First-principles data

PdBi3 (100) surface (space group Ccce, no. 68), sites: 1; RPA, on RPBE's structures; O adsorption energy (RPA) 1.53 eV; adsorption energy of OH in the random phase approximation 0.70 eV; RPA relative adsorption energy Ead(O) − Ead(OH) 0.83 eV